Compound, System, Theory, Remark, "E_VBM − E_VBM(wurtzite film), aligned at the anions [eV]", "E_CBM − E_CBM(wurtzite film), aligned at the anions [eV]"
"layered hexagonal phase of GaN with a boron cation fraction of 16.7%, constrained to stay flat", "clamped to the wurtzite phase's (0001) plane at -3% biaxial strain, one quasi-random Ga40B8N48 cell", HSE06 on r²SCAN+rVV10 geometries, not checked against measurements, -0.34, -0.91
"layered hexagonal phase of AlN with an yttrium cation fraction of 16.7%, constrained to stay flat", "clamped to the wurtzite phase's (0001) plane at +3% biaxial strain, one quasi-random Al40Y8N48 cell", HSE06 on r²SCAN+rVV10 geometries, not checked against measurements, 1.06, -0.03
"AlN in the flat-layer P6_3/mmc-type hexagonal structure (planarity imposed), with Zn on 8.33% and Si on 8.33% of cation sites", "clamped to the wurtzite phase's (0001) plane at -1% biaxial strain, one quasi-random Al40Zn4Si4N48 cell", HSE06 on r²SCAN+rVV10 geometries, not checked against measurements, 0.94, 0.63
"layered hexagonal phase of GaN with a lutetium cation fraction of 16.7%, constrained to stay flat", "clamped to the wurtzite phase's (0001) plane at -2% biaxial strain, one quasi-random Ga40Lu8N48 cell", HSE06 on r²SCAN+rVV10 geometries, not checked against measurements, 0.22, -0.25
"ZnO, layered hexagonal structure, planar layers (constrained)", clamped to the wurtzite phase's (0001) plane at 0% biaxial strain, HSE06 on r²SCAN+rVV10 geometries, not checked against measurements, 0.20, 0.50
"layered hexagonal phase of AlN with a scandium cation fraction of 50%, constrained to stay flat", "clamped to the wurtzite phase's (0001) plane at +1% biaxial strain, one quasi-random Al24Sc24N48 cell", HSE06 on r²SCAN+rVV10 geometries, not checked against measurements, 0.67, -0.36
"layered hexagonal phase of AlN with an indium cation fraction of 8.33%, constrained to stay flat", "clamped to the wurtzite phase's (0001) plane at -2% biaxial strain, one quasi-random Al44In4N48 cell", HSE06 on r²SCAN+rVV10 geometries, not checked against measurements, 1.28, 0.61
layered hexagonal (held flat) AlN with Mg on 16.7% of the cation sites and Ta on 8.33% of the cation sites, "clamped to the wurtzite phase's (0001) plane at 0% biaxial strain, one quasi-random Al36Mg8Ta4N48 cell", HSE06 on r²SCAN+rVV10 geometries, not checked against measurements, 0.98, -0.71
layered hexagonal (held flat) Al0.75Sc0.25N with B on 8.33% of the cation sites, "clamped to the wurtzite phase's (0001) plane at +3% biaxial strain, one quasi-random Al32Sc12B4N48 cell", HSE06 on r²SCAN+rVV10 geometries, not checked against measurements, 0.33, 0.02
"layered hexagonal phase of Al₀.₆₇Sc₀.₃₃N with a lanthanum cation fraction of 16.7%, constrained to stay flat", "clamped to the wurtzite phase's (0001) plane at +1% biaxial strain, one quasi-random Al24Sc16La8N48 cell", HSE06 on r²SCAN+rVV10 geometries, not checked against measurements, 0.56, -0.52
"layered hexagonal phase of GaN with a lanthanum cation fraction of 8.33%, constrained to stay flat", "clamped to the wurtzite phase's (0001) plane at 0% biaxial strain, one quasi-random Ga44La4N48 cell", HSE06 on r²SCAN+rVV10 geometries, not checked against measurements, -0.04, 0.00
"layered hexagonal phase of GaN with a scandium cation fraction of 50%, constrained to stay flat", "clamped to the wurtzite phase's (0001) plane at +1% biaxial strain, one quasi-random Ga24Sc24N48 cell", HSE06 on r²SCAN+rVV10 geometries, not checked against measurements, 0.74, -0.41
"layered hexagonal phase of AlN with a lutetium cation fraction of 8.33%, constrained to stay flat", "clamped to the wurtzite phase's (0001) plane at -3% biaxial strain, one quasi-random Al44Lu4N48 cell", HSE06 on r²SCAN+rVV10 geometries, not checked against measurements, 1.29, 0.07